{"formula": "NbIr", "sg": "P4/mmm", "case": "+2% uniaxial strain along [001]", "xc": "LDA", "remark": "doubtful", "strain energy [meV per atom]": 6.256}
{"formula": "Br1 H4 Sb1", "sg": "#129", "xc": "LDA", "reciprocal of the direction-averaged inverse hole effective mass [mₑ]": 0.763}
{"formula": "Li7 Zn1", "sg": "#225", "xc": "r2SCAN", "formation energy from the elements [eV atom⁻¹]": 0.0}
{"formula": "In4AlP4Sb", "sg": "Imm2", "case": "at 2 GPa", "xc": "r2SCAN", "calculated band gap Eg [eV]": 0.8}
{"formula": "Ag8Al", "sg": "I4/mmm", "xc": "BLYP", "remark": "doubtful: it includes the strain energy of another functional's geometry", "formation energy from the elements [eV atom⁻¹]": 0.0}
{"formula": "anti-La2O3-type magnesium nitride", "case": "-1.5% biaxial strain in the (11-20) plane", "xc": "r2SCAN", "calculated band gap Eg [eV]": 2.4, "experiment": "unstrained Mg3N2 (anti-bixbyite, Ia-3): band gap 2.8 eV"}
{"formula": "ordered In₀.₂₅Al₀.₇₅P", "sg": "#38", "xc": "r2SCAN", "volume per atom [A^3/atom]": 22}
{"formula": "Mn3B7O13Br", "sg": "F-43c", "case": "spins parallel", "xc": "PBEsol0", "largest single-site spin moment (m_max) [μB]": 4.187}
{"formula": "TiNi4S4", "sg": "I-42m", "xc": "r2SCAN", "length of lattice vector a [Å]": 5.207, "lattice constant c [Å]": 10.29, "density [g/cc]": 4.893, "mean NN distance [Å]": 2.206}
{"formula": "Ge1 Hg2 Te4", "sg": "#82", "case": "-2% biaxial strain in the (100) plane", "xc": "MACE-MPA-0 (machine-learned potential)", "volume per atom [A^3/atom]": 34}
{"formula": "tetragonal TiIr", "case": "+1.6% uniaxial strain along [110], other dimensions held", "xc": "MN15-L", "near-Fermi-level density of states (DOS, window half-width ≈ 0.2 eV) [states/eV per atom]": 0.929, "average Fermi velocity [10⁵ m/s]": 4.331}
{"formula": "C₁₈H₁₆Cl₂N₄Pd", "sg": "#2", "case": "at 1 GPa", "xc": "r2SCAN", "remark": "doubtful", "electron band mass [mₑ]": 8.50}